{"formula": "amorphous HfO2 surface with an OH density of 6.7 nm⁻²", "case": "reaction Ge2H6 → GeH3* + GeH3*, 1.19 nm² slab cell, gas phase at 10 Pa", "xc": "transition-state theory on ωB97M-V//r2SCAN+rVV10", "remark": "r2SCAN+rVV10 missed its lab check on sticking probabilities; a lower path may exist; one patch of a glass that a learned potential made; the product can fall back, so it assumes a further step that takes 1 s; with estimated vibrations", "log₁₀ of the net reaction rate per surface site (s⁻¹) at 150 °C, side reactions ignored": -12.8, "log₁₀ of the net reaction rate per surface site (s⁻¹) at 250 °C, side reactions ignored": -12.9, "log₁₀ of the net reaction rate per surface site (s⁻¹) at 350 °C, side reactions ignored": -12.9, "log₁₀ of the net reaction rate per surface site (s⁻¹) at 450 °C, side reactions ignored": -12.9}
{"formula": "bare W(110) surface", "case": "reaction HfCp(NMe2)3 → Hf(C5H5)(NMe2)2* + NMe2* (HfCp(NMe2)3 = (cyclopentadienyl)tris(dimethylamido)hafnium) at a full inhibitor layer of butanethiol (bound by BuSH → C4H9S* + ½ H2; 6.1 per nm²), less one molecule per cell,, 1.48 nm² slab cell, gas phase at 10 Pa", "xc": "transition-state theory on rev-vdW-DF2//r2SCAN+rVV10", "remark": "not checked against measurements; from a constrained structure, not a true saddle; the final products' energy is unknown; the reference layer relaxed to a lower form; with estimated vibrations", "log₁₀ of the net reaction rate per surface site (s⁻¹) at 150 °C, side reactions ignored": -75.1, "log₁₀ of the net reaction rate per surface site (s⁻¹) at 250 °C, side reactions ignored": -62.1, "log₁₀ of the net reaction rate per surface site (s⁻¹) at 350 °C, side reactions ignored": -53.3}
{"formula": "amorphous SiO2 with 4.1 OH per nm²", "case": "reaction O-H* + HfCl4 → O-HfCl3* + HCl at a full inhibitor layer of (dimethylamino)dimethyl(3,3,3-trifluoropropyl)silane (bound by SiMe2(C2H4CF3)(NMe2) + H* → SiC5H10F3* + C2H7N; 2.1 per nm²), less one molecule per cell,, 1.45 nm² cell, gas at 10 Pa", "xc": "transition-state theory on rev-vdW-DF2//r2SCAN+rVV10", "remark": "not checked against measurements; one patch of a glass that a learned potential made; the slab has a lower form; with estimated vibrations", "log₁₀ of the net reaction rate per surface site (s⁻¹) at 150 °C, side reactions ignored": 1.9, "log₁₀ of the net reaction rate per surface site (s⁻¹) at 250 °C, side reactions ignored": 1.4, "log₁₀ of the net reaction rate per surface site (s⁻¹) at 350 °C, side reactions ignored": 1.0}
{"formula": "bare (100) face of TiN", "case": "reaction [C4H9S]* + LaCp3 → C5H5* + [C4H9S]La(C5H5)2 (LaCp3 = tris(cyclopentadienyl)lanthanum) at a full inhibitor layer of butanethiol (bound by BuSH → C4H9S* + ½ H2; 5.6 per nm²), less one molecule per cell,, 1.78 nm² slab cell, gas phase at 10 Pa", "xc": "transition-state theory on r2SCAN+rVV10", "remark": "not checked against measurements; from a constrained structure, not a true saddle; in the adsorbed product the ligand only bridges to the surface; other bonds change too; the reference layer relaxed to a lower form; the separated products may be too high; the top may be a constrained point on the way into the layer; with estimated vibrations", "log₁₀ of the net reaction rate per surface site (s⁻¹) at 150 °C, side reactions ignored": -11.8, "log₁₀ of the net reaction rate per surface site (s⁻¹) at 250 °C, side reactions ignored": -9.8, "log₁₀ of the net reaction rate per surface site (s⁻¹) at 350 °C, side reactions ignored": -8.4}